DFT results

Nd2Hf4Al7 (R-3m)
functional: the learned potential PET-OMat, at its own relaxed structure and not DFT's
mean atomic volume of the MLFF-optimized structure: 20.26 Å^3/atom
formation energy from a machine learning potential at its own optimized geometries: -0.405 eV per atom
machine-learned force field energy above the hull of competing phases at MLFF-optimised geometries: 24 meV atom⁻¹

Zn3Au2F12 (No. 2)
functional: the learned potential PET-MAD, at its own relaxed structure and not DFT's
mean atomic volume of the MLFF-optimized structure: 13.87 Å^3/atom
formation energy from a machine learning potential at its own optimized geometries: -1.879 eV per atom
machine-learned force field energy above the hull of competing phases at MLFF-optimised geometries: 64 meV atom⁻¹